First-principles data

A Zn atom (bonded to 4 O; 3.43 Å from the defect) at an O vacancy (charge 0; the missing O was bonded to 3 In and 1 Ga; nearest metals In at 1.8 Å, In at 2.0 Å, In at 2.2 Å, Ga at 2.4 Å and Ga at 3.3 Å) in amorphous form of InGaZnO4 was studied in r2SCAN (remark: not checked against measurements; a learned potential made the glass; with the core hole its sign may differ), where its initial-state Zn 1s binding-energy shift (relative to its element's mean in the defect-free film) equals 0.09 eV and its initial-state Zn 1s binding-energy shift (relative to the same atom without the defect) equals 0.04 eV.